| Formula | Case | Method | Remark | E_th (thermochemical, 0 K) [eV] |
|---|---|---|---|---|
| H⁻ + SbHF⁺ ion-pair channel of gas-phase SbH₂F under electron impact | - | PBE0-D3(BJ)//ωB97X-D3(BJ) | not checked against measurements | 10.80 |
| gas-phase dissociative electron attachment e⁻ + TaCl(NMe2) → TaCl⁻ + NMe2 | - | r²SCAN-D4//ωB97X-D3(BJ) | not checked against measurements; a ground state's spin is unsure | 3.18 |
| gas-phase dissociative electron attachment e⁻ + NiCp(allyl) → Ni(allyl) + Cp⁻ | - | PBE0-D3(BJ)//ωB97X-D3(BJ) | not checked against measurements | 2.01 |
| gas-phase ion-pair formation e⁻ + CoEt(CO)3 → Co(CO)3⁻ + C2H5⁺ + e⁻ | - | ωB97M-V//ωB97X-D3(BJ) | not checked against measurements; the double hybrid and the other functionals disagree | 8.40 |
| Ru(CO)₄⁺ + F + 2e⁻ channel in electron ionization of gaseous RuF(CO)₄ | - | B2GP-PLYP-D3(BJ)//ωB97X-D3(BJ) | not checked against measurements | 10.99 |
| the gas-phase dissociative ionization e⁻ + NEtMe2 → (CH3)2NCHCH3⁺ + H + 2 e⁻ | parent molecule: ethyldimethylamine | r²SCAN-D4//ωB97X-D3(BJ) | - | 8.87 |
| gas-phase dissociative electron attachment e⁻ + OEt → MeCHO + H⁻ | parent molecule: ethoxyl radical | PBE0-D3(BJ)//ωB97X-D3(BJ) | not checked against measurements; a structure keeps a stray imaginary mode | 0.23 |
| Mo(C₆H₆)(CO)⁺ + CO + 2e⁻ channel in electron ionization of gas-phase Mo(C₆H₆)(CO)₂ | - | PBE0-D3(BJ)//ωB97X-D3(BJ) | not checked against measurements | 8.62 |
| gas-phase dissociative ionization e⁻ + Ru(allyl)Cl(CO)2 → Ru(allyl)(CO)2⁺ + Cl + 2 e⁻ | - | ωB97M-V//ωB97X-D3(BJ) | not checked against measurements | 10.30 |
| O₂CH⁻ formation via the gas-phase ion-pair process Ag(O₂CH) + e → O₂CH⁻ + Ag⁺ + e | - | PBE0-D3(BJ)//ωB97X-D3(BJ) | not checked against measurements | 7.17 |
| electron-induced heterolytic dissociation Ti(GeH₃)Cl₃ → TiCl₃⁻ + GeH₃⁺ in the gas phase | - | B2GP-PLYP-D3(BJ)//ωB97X-D3(BJ) | not checked against measurements | 7.78 |
| gas-phase dissociative ionization e⁻ + BMe2(OSiMe3) → BMe(OSiMe3) + CH3⁺ + 2 e⁻ | - | r²SCAN-D4//ωB97X-D3(BJ) | not checked against measurements | 14.13 |
| the gas-phase dissociative ionization e⁻ + SiF2Cl → SiF2 + Cl⁺ + 2 e⁻ | - | CCSD(T)//ωB97X-D3(BJ) | not checked against measurements | 15.48 |
| the gas-phase dissociative ionization e⁻ + WF(NH2) → W(NH2) + F⁺ + 2 e⁻ | - | r²SCAN-D4//ωB97X-D3(BJ) | not checked against measurements; a ground state's spin is unsure | 23.64 |
| the gas-phase dissociative ionization e⁻ + MgF(NH2) → Mg(NH2) + F⁺ + 2 e⁻ | - | B2GP-PLYP-D3(BJ)//ωB97X-D3(BJ) | not checked against measurements | 23.41 |
| gas-phase dissociative electron attachment e⁻ + SnH2(OMe)2 → SnH2(OMe) + OCH3⁻ | - | r²SCAN-D4//ωB97X-D3(BJ) | not checked against measurements | 1.68 |